Li2B4O7 (I41cd) / DD-r2SCANH / smallest vertical gap relative to the band gap Eg, both from DD-r2SCANH 0.07 eV